With r2SCAN, we obtain for CaPd2As2 (I4/mmm) a solar absorptivity of a planar surface of 48 %, a −ε$_1$/ε$_2$ at 633 nm of 0.05, a R at 633 nm of 50 % and a luminous transmittance T$_{lum}$ at a film thickness of 10 nm of 43 %.
With r2SCAN, we obtain for BiSrAs (P2$_1$/m) a solar absorptivity of a planar surface of 41 %, a −ε$_1$/ε$_2$ at 633 nm of 1.18, a R at 633 nm of 63 % and a daylight transmittance at a film thickness of 10 nm of 61 %.
With r2SCAN, we obtain for PtRh$_4$ScP (P4/mmm) a solar absorptivity of a planar surface of 40 %, a −ε$_1$/ε$_2$ at 450 nm of 0.00, a R at 450 nm of 56 % and a polarised reflectance contrast ΔR at 450 nm of 10 points.
With r2SCAN+rVV10, we obtain for MgCaC$_3$P (R$\bar{3}$m) a solar absorptivity of a planar surface of 62 %, a −ε$_1$/ε$_2$ at 633 nm of 0.00 and a R at 633 nm of 19 %.
With r2SCAN, we obtain for Pd5In4Ga (P4/mmm) a solar absorptivity of a planar surface of 30 %, a −ε$_1$/ε$_2$ at 633 nm of 0.63, a R at 633 nm of 53 %, a daylight transmittance at a film thickness of 10 nm of 44 %, a polarised reflectance contrast ΔR at 633 nm of 1 points and a second-largest principal plasma energy ħω_p as a fraction of the largest of 1.
With r2SCAN+rVV10, we obtain for AcNaSb$_2$Se (P2$_1$/m) a solar absorptivity of a planar surface of 48 %, a −ε$_1$/ε$_2$ at 1064 nm of 0.00, a R at 1064 nm of 55 %, a daylight transmittance at a film thickness of 10 nm of 49 % and a polarised reflectance contrast ΔR at 1064 nm of 42 points.
With r2SCAN, we obtain for MoI2F6 (Fmm2) a solar absorptivity of a planar surface of 70 %, a −ε$_1$/ε$_2$ at 633 nm of 0.00, a R at 633 nm of 15 % and a polarised reflectance contrast ΔR at 633 nm of 28 points.
With r2SCAN, we obtain for Sn$_6$NiLu$_2$ (Cmmm) a solar absorptivity of a planar surface of 35 %, a −ε$_1$/ε$_2$ at 633 nm of 0.21, a R at 633 nm of 63 %, a daylight transmittance at a film thickness of 10 nm of 18 %, a polarised reflectance contrast ΔR at 633 nm of 7 points and an average interband ε$_2$ from 800 to 2500 nm of 46.5.
With r2SCAN+rVV10, we obtain for Bi$_8$CuPt$_3$ (R$\bar{3}$) a solar absorptivity of a planar surface of 34 %.
Calculations on CaCu5-type Cu$_5$Y (P6/mmm) with r2SCAN yield a solar absorptivity of a planar surface of 28 %, a −ε$_1$/ε$_2$ at 555 nm of 0.70, a R at 555 nm of 62 %, a daylight transmittance at a film thickness of 10 nm of 38 %, a polarised reflectance contrast ΔR at 555 nm of 11 points and a second-largest principal plasma energy ħω_p as a fraction of the largest of 0.62.
With r2SCAN, we obtain for GaMg$_3$Sr (P4/nmm) a solar absorptivity of a planar surface of 33 %, a −ε$_1$/ε$_2$ at 300 nm of 2.35, a R at 300 nm of 76 % and a daylight transmittance at a film thickness of 10 nm of 18 %.
Calculations on Pd6As (P4/mmm) with r2SCAN yield a solar absorptivity of a planar surface of 36 %, a −ε$_1$/ε$_2$ at 532 nm of 0.20, a R at 532 nm of 55 %, a daylight transmittance at a film thickness of 10 nm of 26 % and a polarised reflectance contrast ΔR at 532 nm of 3 points.
Calculations on AlHgCa$_2$ (P4/mmm) with r2SCAN yield a solar absorptivity of a planar surface of 31 %, a −ε$_1$/ε$_2$ at 350 nm of 0.76, a R at 350 nm of 52 %, a daylight transmittance at a film thickness of 10 nm of 40 %, a polarised reflectance contrast ΔR at 350 nm of 0 points and a second-largest principal plasma energy ħω_p as a fraction of the largest of 0.79.
With r2SCAN, we obtain for BaCd (Pm-3m) a solar absorptivity of a planar surface of 38 %, a −ε$_1$/ε$_2$ at 555 nm of 0.48, a R at 555 nm of 58 %, a daylight transmittance at a film thickness of 10 nm of 34 %, a polarised reflectance contrast ΔR at 555 nm of 0 points and a second-largest principal plasma energy ħω_p as a fraction of the largest of 1.
Calculations on Ca2MgAl3 (R-3m) with r2SCAN yield a solar absorptivity of a planar surface of 33 %, a −ε$_1$/ε$_2$ at 555 nm of 0.44, a R at 555 nm of 58 %, a daylight transmittance at a film thickness of 10 nm of 28 %, a polarised reflectance contrast ΔR at 555 nm of 1 points and a second-largest principal plasma energy ħω_p as a fraction of the largest of 1.
With r2SCAN, we obtain for GaHgMg$_2$ (Fm$\bar{3}$m) a solar absorptivity of a planar surface of 11 %, a −ε$_1$/ε$_2$ at 250 nm of 3.09, a R at 250 nm of 81 % and a daylight transmittance at a film thickness of 10 nm of 42 %.
Calculations on Co$_4$NbYB$_4$ (P4/mmm) with r2SCAN yield a solar absorptivity of a planar surface of 44 %, a −ε$_1$/ε$_2$ at 450 nm of 0.00, a R at 450 nm of 48 % and a polarised reflectance contrast ΔR at 450 nm of 7 points.
Calculations on PbY$_2$C (P6$_3$/mmc) with r2SCAN+rVV10 yield a solar absorptivity of a planar surface of 50 %, a −ε$_1$/ε$_2$ at 633 nm of 0.09, a R at 633 nm of 54 %, a daylight transmittance at a film thickness of 10 nm of 37 % and a polarised reflectance contrast ΔR at 633 nm of 25 points.
Calculations on Bi$_3$ThTe (P4/nmm) with r2SCAN yield a solar absorptivity of a planar surface of 38 %, a −ε$_1$/ε$_2$ at 633 nm of 0.23, a R at 633 nm of 63 % and a polarised reflectance contrast ΔR at 633 nm of 18 points.
Calculations on Sn$_3$Ba (P6$_3$/mmc) with r2SCAN+rVV10 yield a solar absorptivity of a planar surface of 39 %, a −ε$_1$/ε$_2$ at 633 nm of 0.00, a R at 633 nm of 62 %, a daylight transmittance at a film thickness of 10 nm of 22 %, a polarised reflectance contrast ΔR at 633 nm of 27 points and a second-largest principal plasma energy ħω_p as a fraction of the largest of 0.33.
With r2SCAN, we obtain for Ga$_2$PtLi (Fm$\bar{3}$m) a solar absorptivity of a planar surface of 33 %, a −ε$_1$/ε$_2$ at 633 nm of 0.61, a R at 633 nm of 58 %, a daylight transmittance at a film thickness of 10 nm of 42 %, a polarised reflectance contrast ΔR at 633 nm of 0 points and a second-largest principal plasma energy ħω_p as a fraction of the largest of 1.
Calculations on ZrSiSe (P4/nmm) with r2SCAN yield a solar absorptivity of a planar surface of 54 %, a −ε$_1$/ε$_2$ at 633 nm of 0.00, a R at 633 nm of 39 %, a daylight transmittance at a film thickness of 10 nm of 32 %, a polarised reflectance contrast ΔR at 633 nm of 5 points and a second-largest principal plasma energy ħω_p as a fraction of the largest of 1.
With r2SCAN, we obtain for InCdLi (P$\bar{6}$m2) a solar absorptivity of a planar surface of 28 %, a −ε$_1$/ε$_2$ at 250 nm of 2.35, a R at 250 nm of 74 %, a daylight transmittance at a film thickness of 10 nm of 13 % and a polarised reflectance contrast ΔR at 250 nm of 2 points.
Calculations on MoHfP (P$\bar{6}$2m) with r2SCAN yield a solar absorptivity of a planar surface of 50 %, a −ε$_1$/ε$_2$ at 633 nm of 0.00, a R at 633 nm of 49 %, a daylight transmittance at a film thickness of 10 nm of 16 %, a polarised reflectance contrast ΔR at 633 nm of 2 points and an average interband ε$_2$ from 800 to 2500 nm of 20.2.
With r2SCAN, we obtain for SnIn$_2$Sr (P4/mmm) a solar absorptivity of a planar surface of 20 %, a −ε$_1$/ε$_2$ at 532 nm of 1.32, a R at 532 nm of 76 %, a daylight transmittance at a film thickness of 10 nm of 25 % and a polarised reflectance contrast ΔR at 532 nm of 1 points.
With r2SCAN, we obtain for CaPtP (P-6m2) a solar absorptivity of a planar surface of 46 %, a −ε$_1$/ε$_2$ at 800 nm of 0.54, a R at 800 nm of 56 %, a daylight transmittance at a film thickness of 10 nm of 58 % and a polarised reflectance contrast ΔR at 800 nm of 54 points.
Calculations on LiIrSn4 (I4/mcm) with r2SCAN yield a solar absorptivity of a planar surface of 41 %, a −ε$_1$/ε$_2$ at 250 nm of 0.66, a R at 250 nm of 59 % and a daylight transmittance at a film thickness of 10 nm of 16 %.
Calculations on zirconium silicon sulfide (P4/nmm) with r2SCAN yield a solar absorptivity of a planar surface of 54 %, a −ε$_1$/ε$_2$ at 633 nm of 0.00, a R at 633 nm of 44 %, a daylight transmittance at a film thickness of 10 nm of 29 %, a polarised reflectance contrast ΔR at 633 nm of 1 points and a second-largest principal plasma energy ħω_p as a fraction of the largest of 1.
With r2SCAN+rVV10, we obtain for Ta$_4$NaO$_6$ (P4/mmm) a solar absorptivity of a planar surface of 63 %, a −ε$_1$/ε$_2$ at 633 nm of 0.00, a R at 633 nm of 36 %, a daylight transmittance at a film thickness of 10 nm of 41 %, a polarised reflectance contrast ΔR at 633 nm of 2 points and a second-largest principal plasma energy ħω_p as a fraction of the largest of 1.
Calculations on IrNbB$_3$ (Cmcm) with r2SCAN yield a solar absorptivity of a planar surface of 42 %, a −ε$_1$/ε$_2$ at 450 nm of 0.04, a R at 450 nm of 56 % and a polarised reflectance contrast ΔR at 450 nm of 5 points.
With r2SCAN, we obtain for PdIrB (Fdd2) a solar absorptivity of a planar surface of 42 %, a −ε$_1$/ε$_2$ at 633 nm of 0.03, a R at 633 nm of 52 % and a daylight transmittance at a film thickness of 10 nm of 26 %.
Calculations on CuScP$_2$ (P4/nmm) with r2SCAN+rVV10 yield a solar absorptivity of a planar surface of 45 %, a −ε$_1$/ε$_2$ at 1550 nm of 0.78, a R at 1550 nm of 71 % and a polarised reflectance contrast ΔR at 1550 nm of 38 points.